Simulation summary

gas-phase reaction OsO2 → OsO + O
functional: PBE0-D3(BJ)
Os-O bond distance to the departing ligand in the reactant complex: 1.676 Å
total Wiberg-Mayer bond index to the leaving ligand: 1.75
compliance-based force constant of the bond that breaks: 921 N/m
Σq_Bader over the atoms of the leaving ligand, reactant state: -0.76 e
De (frozen fragment geometries): 616 kJ/mol